DFT results

HSEsol run on Ba2Sr4Bi3O2 (barium strontium bismuth oxide) in I4/mmm, no. 139 finished: calculated bandgap = 0.00 eV
OFR2 run on cubic perovskite BaMoO3 in Pm-3m, no. 221, Na_{Ba} defect, 25% Na-doped finished: near-Fermi-level density of states (DOS, window half-width ≈ 0.4 eV) = 0.351 states/eV per atom
PBEsol run on Ta2SnSe4 (tantalum tin selenide) in Imm2, no. 44, (100) face, t_film = 6.8 Å finished: near-Fermi-level density of states (DOS, window half-width ≈ 0.2 eV) = 0.374 states/eV per atom
vdW-DF3-opt2 run on MgZn2O3 in P3m1, Ga substituting for Zn (site 4 of 4), 1 in 16 (remark: doubtful) finished: substitution energy E_sub = -0.15 eV
HSE06@PBE run on BeBr2 in Ibam, Se substituting for Br, 25% Se finished: calculated width of the largest electronic gap close to EF = 3.547 eV, calculated occupied-unoccupied gap = 1.556 eV, net spin magnetization integrated over the cell = 1 μB, largest single-site spin moment (m_max) = 0.338 μB
r2SCAN run on Co3Si (cobalt silicide) in P6_3/mmc, no. 194, Ir_{Si} defect, 1 out of 6 finished: substitution energy E_sub = 1.76 eV
HSE06 run on Ca-Cu-Bi compound CaCuBi in F-43m, no. 216, (110) face, t_film = 11.6 Å (remark: doubtful: it includes the strain energy of another functional's geometry) finished: surface energy γ = 0.75 J m-2
r2SCAN run on zinc-blende gallium mononitride, Te_{Ga} defect, 1 out of 16 finished: cell parameter a = 4.555 Å, mean dopant–neighbour distance over the 4 closest atoms = 2.248 Å, ΔV_atom/V_atom = 3.863 %
HSEsol run on AlNOZn (100) surface in Pca2_1, no. 29, t_film = 13.7 Å finished: calculated bandgap = 2.96 eV
r2SCAN run on PdAsS in P213 finished: ΔHf = -0.43 eV per atom
r2SCAN run on Sc-Mn-Ru compound Sc3MnRu2 in P4/mmm, no. 123 finished: magnetic moment = 0.56 μ_B/atom
PET-OMat-S (machine-learned potential) run on Pb4CdS5 in I4 finished: volume per atom = 26.0 Å3/atom
r²SCAN+rVV10 run on Zr2Ni3CuGa2 in P3m1, (11-20) surface, 4.1 Å film finished: calculated bandgap = 0.00 eV
PBEsol+DMFT run on Ba2LaFeO6 in Fm-3m, Rb substituting for Ba, 1 in 8 (remark: not the ground state) finished: largest lasting magnetic moment of any d shell in the paramagnetic regime = 2.895 μB, max. d-shell μ_inst = 3.158 μB
r2SCAN run on Ba-Sr-Pd compound BaSr2Pd in Cmcm, no. 63 finished: cell parameter a = 4.337 Å, unit-cell edge length b = 14.47 Å, lattice constant c = 10.69 Å
r2SCAN run on lanthanum platinum bismuthide (LaPtBi) in P6_3mc, no. 186 finished: cell parameter a = 4.712 Å, lattice constant c = 8.298 Å